Computed values

| Formula | Symmetry | measured | Method | Result |
|---|---|---|---|---|
| cubic AlBaCaO6Ta | F-43m, cubic | - | DFT (r2SCAN) | bulk modulus B 177 GPa |
| Ba2PbHfO6 | Fm-3m | - | DFT (r2SCAN) | computed band gap 2.86 eV |
| NaTaOCl4 | C2 | - | the RPA on parting layers (on PBEsol's orbitals, with r2SCAN+rVV10's spacing and relaxation) | RPA exfoliation energy 10.1 meV/Å^2 |
| MgZnTa4O12 | Cmmm | - | hybrid DFT (HSE06) | ρ_calc 8.11 g/cm^3; energy above the lowest-energy combination of other phases 4 meV/atom |
| tetragonal Al2Au2U | P4/nmm, tetragonal | - | DFT (r2SCAN) | maximum local magnetic moment 2.67 Bohr magnetons; J_s 0.00 T; unsigned degree of spin polarisation at E_F 0.00 %; magnetic energy difference ΔE = E_other − E_FM (lowest-energy other order) -36 meV per magnetic atom |
| orthorhombic Ba2S4Ti | Pnma, orthorhombic | - | hybrid DFT (HSE06) | computed minimum direct band gap 2.98 eV; computed energy gap including spin-orbit interaction 2.97 eV |
| CaCN2 | R-3m | density = 2.29 g/cm³ (trigonal, 293 K) | hybrid DFT (HSE06) | computed minimum direct band gap 5.59 eV; ρ_calc 2.28 g/cm^3; energy above the lowest-energy combination of other phases -430 meV/atom |
| monoclinic Ag3Al5S9 | P21, monoclinic | - | r2SCAN+rVV10 | formation enthalpy -0.95 eV/atom |